DFT results

crystal & system & functional & remark & infrared intensity (per cell, field normal to the surface) [km/mol] \\
\hline
α-cristobalite SiO2(101) with 4.9 single silanols per nm² & band of the O-H stretch of OH bonded to Hf (the 2nd highest in wavenumber of 3 such; one mode per cell) at the reacting site before the step Hf-O-H* + GaMe3 → Hf-O-GaMe2* + CH4 (earlier: HfCl4 binds at O-H and loses Cl as HCl, then H2O replaces the grafted group's Cl with OH, releasing HCl (three times)), 1.6 nm² cell & r2SCAN+rVV10 & not checked against measurements & 0.3 \\